First-principles data

Calculations on the reaction SiH2I2* → SiH2I* + I* on Si-terminated NiSi2(111) precovered with 15.6 Ni per nm² (1.15 nm² cell) with rev-vdW-DF2 (remark: this method missed its lab check on clean surfaces' barriers) yield a reverse activation barrier from the separately adsorbed products of 0.78 eV and an energy of the transition state relative to the gas-phase reactant of -2.59 eV.
Calculations on the gas-phase dissociative ionization e⁻ + MoCl3(NCMe) → MoCl3⁺ + MeCN + 2 e⁻ (NCMe: acetonitrile) with CCSD(T)//ωB97X-D3(BJ) (remark: not checked against measurements) yield a thermochemical threshold energy at 0 K of 9.73 eV.
Calculations on Ge–Ge scission by HF in aqueous media (germanium modeled as the Ge(OH)F2–GeH3 cluster) (explicit solvation by 3 further H2O, 1 mol dm⁻³ etchant, by an associative mechanism) with ωB97M-V/SMD//B3LYP-D4 (remark: this method missed its lab check) yield an electronic energy of the reactant complex relative to the separated reactants of -30.3 kJ/mol, an electronic energy of the first transition state relative to the separated reactants (Ge-F forms and H transfer) of -25.7 kJ/mol, an electronic energy of the intermediate relative to the separated reactants (adduct) of -43.0 kJ/mol, an electronic energy of the second transition state relative to the separated reactants (Ge-Ge breaks and H transfer) of 145.1 kJ/mol and an electronic energy of the product complex relative to the separated reactants of -33.7 kJ/mol.
With r2SCAN+rVV10//rev-vdW-DF2, we obtain for CH3C(CH2)CH3(ads) on NiAl(100) with Al termination (remark: the same calculation in rev-vdW-DF2 missed its lab check on binding energies) a harmonic free energy of adsorption at 10 Pa (200 °C) of -0.40 eV, a harmonic free energy of adsorption at 10 Pa (300 °C) of -0.14 eV and a harmonic free energy of adsorption at 10 Pa (400 °C) of 0.13 eV.
Calculations on a fluorine–boron defect pair (F(O)–B(Be)) in wurtzite BeO (charge 0, C1 symmetry, local vibrational mode: the only one) with DFT-r2SCAN (remark: its lab check passed, but had no case like this; may lie within the host's longitudinal optical band) yield a harmonic wavenumber of 1110 cm-1 and a harmonic wavenumber (¹⁰B in place of ¹¹B at the defect's B) of 1138 cm-1.
With r2SCAN ΔSCF, we obtain for a nickel-for-yttrium substitution in cubic Y2O3 (space group Ia-3) (charge +1, on the Y site with 6 O at 2.28 Å, atom: O with 1 Ni at 1.99 Å and 3 Y at 2.33 to 2.36 Å, 2.0 Å from the defect) (remark: such values missed their lab check) a core-level O 1s binding-energy shift (relative to the perfect crystal) of 0.19 eV, an initial-state part of the O 1s shift (relative to the perfect crystal) of 0.84 eV and a final-state (screening) part of the O 1s shift (relative to the perfect crystal) of -0.65 eV.
With r2SCAN+rVV10 with HSE06 band edges, we obtain for interstitial Mo in galena (PbS) (space group Fm-3m) (in the growth that favours it most, with chemical potentials relative to the elements of -0.3 eV for Mo) (remark: a lower state may be missing; an unsure finite-size correction; not checked against measurements) a formation energy with Fermi level at valence band top (charge +6) of 1.97 eV.
With transition-state theory on rev-vdW-DF2//r2SCAN+rVV10, we obtain for the reaction N-H* + Al2Me6 → N-Al2Me5* + CH4 (first ligand exchange) on β-Si3N4(0001) surface with 6.0 NH2/nm² and 6.0 NH/nm² (1.50 nm² supercell) (remark: r2SCAN+rVV10 missed its lab check on barriers; a lower path may exist) a log10 of the rate constant of crossing the barrier in s⁻¹ (from the adsorbed state, 100 °C) of -3.0, a log10 of the rate constant of crossing the barrier in s⁻¹ (from the adsorbed state, 200 °C) of 0.4, a log10 of the rate constant of crossing the barrier in s⁻¹ (from the adsorbed state, 300 °C) of 2.6 and a log10 of the rate constant of crossing the barrier in s⁻¹ (from the adsorbed state, 400 °C) of 4.2.
With DFT-r2SCAN, we obtain for a Zn atom (bonded to 4 O at 1.89 to 2.05 Å) in amorphous In-Ga-Zn oxide (In:Ga:Zn = 3:1:1) (defect-free, quenched sample 5) (remark: such values missed their lab check; a learned potential made the glass) a quadrupole coupling C_Q of ⁶⁷Zn of 22.5 MHz and a field-gradient asymmetry η of 0.58.
Calculations on an O atom (neighbours Zn at 1.90 Å (which has 4 O), Zn at 1.92 Å (5 O), In at 2.17 Å (6 O), Zn at 2.50 Å (5 O)) in a-In–Ga–Zn–O with cation ratio In:Ga:Zn = 2:1:3 (pristine, quenched model 1, 1 eV broadening, energies calibrated against the measured ZnO peak) with LAK with a full core hole on r2SCAN geometries (remark: not checked against measurements; a learned potential made the glass) yield a peak cross-section of the O K-edge absorption (1st of 3 peaks) of 0.68 Mb, a peak cross-section of the O K-edge absorption (2nd of 3 peaks) of 0.78 Mb and a peak cross-section of the O K-edge absorption (3rd of 3 peaks) of 0.38 Mb.
Calculations on a magnesium–arsenic defect pair (Mg(Ga)–As(N)) in wurtzite GaN (space group P63mc) (charge 0, spin 1/2, about C3v symmetry, nucleus: N with 4 Ga at 1.94 to 1.96 Å, 3.32 Å from the atom with the most spin, mean of 3 alike) with DFT-HSE06 yield a net p spin on the atom (in its PAW sphere) of 0.032 electrons.
With r2SCAN on r2SCAN+rVV10 geometries, we obtain for a surface O atom (bonded to 3 Zn; 2.8 Å below the adsorbate-free surface's top heavy atom; one of 2 alike) beside reacted SiHCl3 (split into Cl2HSi (on O) and Cl (on Zn)) on fluorinated wurtzite ZnO(10-10) with 11.9 F per nm² (adsorbed at a surface density of 0.75 × 10¹⁴ per cm²) (remark: the surface is metastable, as it has a lower form; other products may be lower) a Bader charge of O (ground state) of -1.25 e, a Bader charge of O (with the core hole, counting its charge) of -0.77 e and a range of the initial-state O 1s shifts over the like atoms (highest less lowest) of 0.22 eV.
With r2SCAN ΔSCF, we obtain for an In atom (with a share of the trapped electrons; neighbours O at 2.13, 2.17, 2.22, 2.32 and 2.41 Å; nearest metal In at 2.89 Å; 2.69 Å from the defect) at interstitial H (charge -1; as a hydroxyl; nearest metals In at 2.6 Å, In at 2.7 Å, In at 2.7 Å, In at 2.7 Å and In at 2.7 Å) in a-In–Ga–Zn–O with cation ratio In:Ga:Zn = 4:1:1 (remark: not checked against measurements; a learned potential made the glass; the structure isn't a minimum in HSE06; it may ionize in a larger cell; metals trap two of the electrons, and in HSE06 such forms are almost never as stable as charge +1; without the cell's charged background, about 0.2 eV higher per unit of positive charge) a core-level In 3d binding-energy shift (relative to its element's mean in the defect-free film) of -0.14 eV.
With harmonic transition-state theory on optB88-vdW//rev-vdW-DF2, we obtain for the reaction CoH(PF3)4* → CoH(PF3)3* + PF3* on Co/Si-terminated CoSi(100) precovered with 14.1 Si per nm² (1.56 nm² cell) (remark: the same calculation in rev-vdW-DF2 missed its lab check on clean surfaces' barriers; may be too fast, as any rise to the separated fragments isn't counted) a log10 of the forward rate constant in s⁻¹ (200 °C) of -1.1, a log10 of the forward rate constant in s⁻¹ (300 °C) of 1.1, a log10 of the forward rate constant in s⁻¹ (400 °C) of 2.7 and a log10 of the reaction probability per collision from the gas (300 °C) of -9.4.
With harmonic transition-state theory on RPBE//rev-vdW-DF2, we obtain for the reaction SiH3Cl* → SiH3* + Cl* on Si-terminated IrSi(011) (axes b < a < c) precovered with 8.9 Cl per nm² (surface cell area 1.57 nm²) (remark: the layer rearranges into a higher form than its reference, and a lower one may exist; the reactant is unbound in this method, so this means little) a log10 of the forward rate constant in s⁻¹ (200 °C) of -17.2, a log10 of the forward rate constant in s⁻¹ (300 °C) of -12.2 and a log10 of the forward rate constant in s⁻¹ (400 °C) of -8.6.
With r2SCAN with HSE06 band edges, we obtain for Co on Si's site in Si2CN4 (space group Aea2) (remark: less sure for a partly filled d or f shell; the host's gap may be too narrow; this method missed its lab check) a transition level above valence band (+1/0) of 0.56 eV, a transition level below conduction band (+1/0) of 5.21 eV, a transition level above valence band (0/-1) of 1.58 eV, a transition level below conduction band (0/-1) of 4.20 eV, a transition level above valence band (-1/-2) of 3.22 eV and a transition level below conduction band (-1/-2) of 2.55 eV.
With ωB97M-V//ωB97X-D3(BJ), we obtain for the gas-phase insertion Ti(CH3)2Cp2 + SiF2 → Ti(SiF2CH3)(CH3)Cp2 (remark: this method missed its lab check on transition metals' reaction enthalpies) a reaction enthalpy at 298 K of -213.5 kJ/mol, a Gibbs energy of reaction at 100 °C and 1 bar of -144.8 kJ/mol, a Gibbs energy of reaction at 200 °C and 1 bar of -126.2 kJ/mol, a Gibbs energy of reaction at 300 °C and 1 bar of -107.8 kJ/mol and a Gibbs energy of reaction at 400 °C and 1 bar of -89.5 kJ/mol.
With RPBE, we obtain for diffusion of the pair of substitutional C and a vacancy on Si sites along the (114)[1-10] symmetric tilt grain boundary in C11b WSi2 (remark: not checked against measurements) a migration barrier (along [1-10]) of 1.58 eV, a migration barrier (along [22-1]) of 2.90 eV, a migration barrier in the easiest direction minus the bulk's of -0.21 eV and a migration barrier in the easiest direction minus the bulk's, plus the segregation energy of -3.18 eV.
Calculations on the sublimation 1/2 Ga2(C5H10N)2(Me)4(s) → GaC7H16N(g) (C5H10N has SMILES [NH-]C1CCCC1) (molecular crystal, space group P21, hypothetical packing copied from the Al analogue) with r2SCAN+rVV10//rev-vdW-DF2 (remark: the same calculation in rev-vdW-DF2 missed its lab check on differences between like compounds) yield a static sublimation energy (no vibrations) of 166.8 kJ/mol and a sublimation enthalpy at 298 K of 160.5 kJ/mol.
With rev-vdW-DF2, we obtain for the reaction Ir(Me-amd)(CO)2* → Ir(Me-amd)(CO)* + CO* on Ir(111) precovered with 15.5 Zn per nm² (1.61 nm² cell, Me-amd: N,N'-dimethylacetamidinate) a Ir-C distance in the transition state (breaking bond) of 2.85 Å, a magnitude of the transition state's imaginary frequency (rigid slab) of 59 cm-1, a net Bader charge on the adsorbate in the transition state of -0.70 e and a zero-point correction to the forward barrier of -0.06 eV.
Calculations on MoO2I2 on Mo(321) with 10.8 preadsorbed O atoms per nm² (surface cell area 1.11 nm²) with r2SCAN+rVV10//rev-vdW-DF2 (remark: the same calculation in rev-vdW-DF2 missed its lab check on clean surfaces; the layer rearranges into a higher form than its reference, and a lower one may exist; it may split as it lands) yield an adsorption energy (negative if bound) of -4.07 eV and a change in adsorption energy from the clean surface (positive if weaker) of 3.75 eV.
Calculations on a Si vacancy near the interface of HfO2/SiO2 on Si(110) (0.6 Å into the Si from interface 4, the lower (110) face of Si against SiO2, at a site bonded to 1 O + 3 Si, Fermi level at the VBM of Si, against Si) with HISS (remark: one site in one model; the defect moves or rebonds away from this site; includes a wider rearrangement of the stack; not converged with the cell's size; not checked against measurements) yield a formation energy (charge -2) of 6.60 eV.
With r2SCAN ΔSCF on r2SCAN+rVV10 geometries, we obtain for an O atom (in C12H9Co2O6; bonded to C, and to Ru of the surface; O-C 1.24 Å, O-surface Ru 2.19 Å; one of 2 alike) of reacted dicobalt hexacarbonyl tert-butylacetylene (split into C12H9Co2O6 (on O and Ru) and H (on Ru)) on Ru(0001), with a quarter layer of O in hcp hollows (2×2) (coverage 0.57 per nm²) (remark: its lab check passed, but had no case like this; other products may be lower) a core-level O 1s binding energy (from the Fermi level, calibrated to one measured line) of 530.86 eV.
Calculations on the band of the O-H stretch of OH bonded to Si (one mode per cell) at the reacting site before the step O-SiMe3* + SiH2Cl2 → O-SiH2Cl* + SiMe3Cl (earlier: SiMe3(NMe2) binds at O-H and loses NMe2 as HNMe2) on α-cristobalite SiO2(101) surface with 4.9 single silanol groups per nm² (cell area 1.6 nm²) with r2SCAN+rVV10 (remark: such values missed their lab check in r2SCAN+rVV10) yield a harmonic wavenumber of 3783 cm-1, an anharmonic wavenumber (Morse estimate) of 3595 cm-1 and a harmonic wavenumber with D in place of H of 2755 cm-1.